compound, space group, system, method, remark, result, observed
monoclinic S5 Se1 Sr6, "C2/m, no. 12", "chlorine-on-sulfur substitution (ClS), site 4g at 0 0.33 0, in the growth that favours it most", r2SCAN+rVV10 with HSE06 band edges, -, formation energy with Fermi level at valence band top (charge +1) -3.13 eV; formation energy with Fermi level at valence band top (charge 0) 0.17 eV, -
tetragonal Bi1 F1 Se2 Sr1, "P4/nmm, no. 129", "(112) slab, terminated by Se (out of SrSe) over Bi, half a plane of F, Se, Sr (out of SrSe) and SrSe", r2SCAN+rVV10, -, surface energy 0.59 J/m2, -
orthorhombic Si2N2O (disilicon dinitride oxide), "Cmc2_1, no. 36", boron–boron complex (BSi–BSi), HSE06, the host may rearrange around B_Si–B_Si(+1), net spin moment (charge +1) 1 μB, -
MgO, Fm-3m, Na on Mg's site next to interstitial H, r²SCAN, -, binding energy (positive if they attract) (Na_Mg(-1) + H_i(+1) → Na_Mg–H_i(0)) 0.85 eV; binding energy (positive if they attract) (Na_Mg(-1) + H_i(-1) → Na_Mg–H_i(-2)) -0.29 eV, -
B-Ta2O5, C2/c, interstitial As, r2SCAN with HSE06 band edges, further charges may be stable, emission width at 300 K (hole capture at charge -1) 0.57 eV, -
orthorhombic BaNiF4 (barium nickel tetrafluoride), "Cmc2_1, no. 36", "(100) slab, terminated by half a plane of BaNiF4 over BaNiF4", r2SCAN+U, -, surface energy 0.64 J/m2, -
orthorhombic ordered Mg0.5Cd0.5Te, "Pmc2_1, no. 26", "(010) slab, terminated by CdTe over MgTe, from the bulk band edges", HSE06, -, ionization energy 6.18 eV, -
hexagonal Cu1 S7 Si1 Y3, "P6_3, no. 173", "silicon vacancy (VSi), in the growth that favours it most", r2SCAN with HSE06 band edges, further charges may be stable, formation energy with Fermi level at valence band top (charge +2) 0.43 eV; formation energy with Fermi level at valence band top (charge +1) 1.33 eV; formation energy with Fermi level at valence band top (charge 0) 2.33 eV; formation energy with Fermi level at valence band top (charge -1) 4.13 eV; formation energy with Fermi level at valence band top (charge -2) 4.99 eV; formation energy with Fermi level at valence band top (charge -3) 7.08 eV, -
cubic SnWO4 (tin(II) tungstate), "P2_13, no. 198", "(201) slab, terminated by O over O, Sn (out of SnO), O (out of SnO) and SnW, from the bulk band edges", r²SCAN, -, ionization energy 6.83 eV, -
tetragonal Ag1 Al1 Cd2 O4, "I-42m, no. 121", "lithium-on-cadmium substitution (LiCd), in equilibrium with the phases into which the crystal would decompose", r2SCAN with HSE06 band edges, further charges may be stable, formation energy with Fermi level in mid gap 1.59 eV, -
orthorhombic Mo1 Pt2, "Immm, no. 71", "neutral molybdenum vacancy (VMo), Mo-rich", r²SCAN, -, defect formation energy 2.41 eV, -
ordered ferroelectric Hf0.5Zr0.5O2, -, "C(i) diffusion, 2- charge state", r²SCAN, this method missed its lab check, migration barrier (along [1 0 0]) 1.27 eV, -
hexagonal Sn1 Tb1 Zn1, "P6_3/mmc, no. 194", "(10-14) slab, terminated by Zn over Sn", r²SCAN, -, outer atoms move out from slab middle (Zn) -0.54 Å, -
tetragonal Cu1 Fe1 Mn1 S4, "P4_122, no. 91", "(110) slab, terminated by half a plane of Cu over Mn2Fe2S8", r²SCAN, -, outer atoms move out from slab middle (Cu) -1.93 Å, -
Cu2Cd0.25Zn0.75GeSe4, "I-42m, no. 121", randomly substituted solid solution, HSE06, -, "gaps to the conduction edge at other points (zone-boundary point k = (0.5, 0.5, 0)) 1.10 eV", -
beta-tantalum oxide nitride, -, "(100) slab, terminated by O over Ta", r²SCAN, -, filled surface states above valence top 0.28 eV; tensile surface stress averaged over directions 0.7 N/m, -
monoclinic Al2 Ga1 Sb3, "Cc, no. 9", antimony on the gallium site (SbGa), r2SCAN+rVV10 with HSE06 band edges, further charges may be stable, zero phonon line (hole capture at charge 0) 0.79 eV; relaxation energy (hole capture at charge 0) 0.10 eV; mean phonon energy (hole capture at charge 0) 22 meV; lower bound on the Huang Rhys factor (hole capture at charge 0) 4.6; classical barrier to nonradiative capture (hole capture at charge 0) 1.19 eV; emission peak if radiative (hole capture at charge 0) 0.69 eV, -
VS, P63/mmc, "(11-20) surface, ending in S over V", r²SCAN, -, outer atoms move out from slab middle (S) 0.07 Å, -
triclinic V4O7 (tetravanadium heptoxide), "P-1, no. 2", "(134) slab, terminated by 3 O (out of 7 O) over half a plane of V, 4 O (out of 7 O) and 7 O", r²SCAN, -, surface energy 1.22 J/m2, -
SrLaGaO4, I4mm, "O vacancy, site 4b at 0 0.5 0.15", DD-RSH-CAM, further charges may be stable, transition level above valence band (+2/+1) 4.00 eV; transition level below conduction band (+2/+1) 1.92 eV; transition level above valence band (+1/0) 4.18 eV; transition level below conduction band (+1/0) 1.74 eV, -
orthorhombic K3 Nb1 Se4, "Pnma, no. 62", titanium-on-niobium substitution (TiNb), r2SCAN+rVV10 with HSE06 band edges, further charges may be stable, transition level above valence band (0/-1) 0.97 eV; transition level below conduction band (0/-1) 1.69 eV, -
tetragonal La3 N5 Se2 Ta2, "I4/mmm, no. 139", "(110) slab, terminated by half a plane of N over La3Ta2NSe2", r²SCAN, -, surface energy 1.07 J/m2, -
SrAl2Ge2, P-3m1, "(10-11) surface, ending in Al over Ge", r²SCAN, -, work function 3.38 eV, -
CuAlTe1.25S0.75, I-42d, random alloy, HSE06, -, calculated band gap 2.03 eV, -
triclinic C28H16Cu2FeN12, "P-1, no. 2", small electron polaron, r2SCAN+rVV10, -, trapping energy 0.13 eV; level below conduction band 0.35 eV; distortion energy 0.22 eV, -
orthorhombic-I ZrO2, Pbca, "(011) surface, ending in Zr over 2 O", r²SCAN, -, surface energy 1.47 J/m2, "ZrO2 (amorphous): mean surface energy 0.7 J/m² (surface enthalpy, derived from calorimetric data)"
A-type yttrium sesquioxide, -, "carbon-on-oxygen substitution (CO), site 1a at 0 0 0, in the growth that favours it most", r2SCAN with HSE06 band edges, further charges may be stable, formation energy with Fermi level in mid gap 2.81 eV, -
orthorhombic Al3 Ca1 La1 O7, "Cmm2, no. 35", "(100) slab, terminated by half a plane of O over AlO, from the bulk band edges", r²SCAN, -, electron affinity 1.52 eV, -
orthorhombic CaReO4Cl·2H2O, "Cmcm, no. 63", "(001) slab, terminated by O over CaReO2Cl and, on the other side, terminated by 2 H over 2 O", r²SCAN, -, mean surface energy 0.35 J/m²; filled surface states above valence top 0.60 eV; mean tensile surface stress averaged over directions 0.5 N/m, -
corundum (aluminum(III) oxide), -, oxygen vacancy (VO), r2SCAN with HSE06 band edges, -, unpaired electrons (charge +2) 0.00; unpaired electrons (charge +1) 1; unpaired electrons (charge 0) 0.00; unpaired electrons (charge -1) 1, -
tetragonal Au3 La1 Si1, "I4mm, no. 107", "(101) slab, terminated by half a plane of La over Au", r²SCAN, -, mean surface energy 1.07 J/m²; mean tensile surface stress averaged over directions 1.0 N/m, -
Ag2GeS3, Cmc21, "interstitial Ag, in the growth that favours it most", r2SCAN with HSE06 band edges, -, formation energy with Fermi level at valence band top (charge +1) -0.09 eV; formation energy with Fermi level at valence band top (charge -1) 2.84 eV, -